Computed values

According to B3LYP-D4/C-PCM with no outer waters, aqueous [Cu(C2H3O2)(H2O)] (linear, singlet, ligand bound by 1 carboxyl O; ligand, in any protonation state: acetate) has a maximum harmonic vibrational wavenumber of 3799 cm⁻¹.
According to HSE06 on r2SCAN+rVV10 geometries, (Zn, Hf)-codoped AlN in the rocksalt structure (4.17% and 4.17% of cation sites, respectively) (fully relaxed, single Al44Zn2Hf2N48 SQS) (remark: this method missed its lab check) has a computed band gap Eg (counting any defect levels) of 4.23 eV.
At the transition-state theory on optB88-vdW//r2SCAN+rVV10 level, RuO4 adsorbed on a full inhibitor layer of acetylacetone (enol) (bound by Hacac → C5H7O2* + ½ H2; 2.7 per nm²), less one molecule per cell, on clean Cu(111) (1.48 nm² supercell) (remark: not checked against measurements; the inhibitors move aside, over an unknown barrier; with estimated vibrations) shows an Arrhenius activation energy of molecular desorption at 250 °C of 3.11 eV, a base-10 logarithm of the rate constant for desorption of the intact molecule in s⁻¹ at 150 °C of -20.1, a base-10 logarithm of the rate constant for desorption of the intact molecule in s⁻¹ at 250 °C of -13.0 and a base-10 logarithm of the rate constant for desorption of the intact molecule in s⁻¹ at 350 °C of -8.2.
At the r2SCAN on r2SCAN+rVV10 geometries level, a surface O atom (bonded to 5 Mg, and to Si of the adsorbate; 0.1 Å above the adsorbate-free surface's top heavy atom) beside intact adsorbed trisilylamine on MgO(100) (clean surface) (adsorption density 0.71 nm⁻²) (remark: at best metastable, as a reacted form is lower) shows a ground-state Bader charge of O of -1.69 e and an O Bader charge (core-hole state, incl. hole charge) of -0.98 e.
At the rev-vdW-DF2 with HSE06 band edges level, Ge at the Ca position in fluorite CaF2 (using elemental reference phases for the atomic chemical potentials) (remark: not checked against measurements) shows a ΔHf (EF = E_VBM + Eg/2) of 6.14 eV and a most stable charge state with the Fermi level at midgap of 0.00 e.
According to r2SCAN ΔSCF on HSE06 geometries, a Zn atom (bonded to 4 O at 1.87 to 2.11 Å; 4.0 Å from the defect's centre; 1.3 Å into the amorphous HfO2 from the interface) at an O vacancy with added F (charge +1; 0.8 Å into the amorphous InGaZnO4 from the interface) in a stack of HfO2 on InGaZnO4 (both amorphous) (remark: atoms' shifts narrowly missed their lab check; one small model of the interface; includes a wider rearrangement of the stack; atoms move off their sites; the band offset between the layers probably has the wrong sign) has a Zn 2p core-level shift with respect to the mean binding energy in the interior of a-InGaZnO4 without the defect of -0.16 eV.
At the B2GP-PLYP-D3(BJ)//ωB97X-D3(BJ) level, the gas-phase dissociation CH3CF2 → CH2=CF2 + H (parent molecule: 1,1-difluoroethyl radical) (remark: not checked against measurements) shows a BDE at 0 K of 1.69 eV.
At the r2SCAN+rVV10 level, H⁺ attached to O at the 180° (010) DW in polar o-phase HfO2 (Pca2_1) (unflipped tetragonal distortion, zero polar-layer shift across the wall, q = +1, defect at x = 0.25, y = 0.75, z = 0.25 of the nonpolar parent cell, 3-fold O site, areal density 1/(53 Å²) on the wall) (remark: not checked against measurements; the proton changes its anion as the wall passes; uncorrected for its images' field, which can attract the wall) shows a magnitude of the defect energy difference between the two domains of 0.008 eV.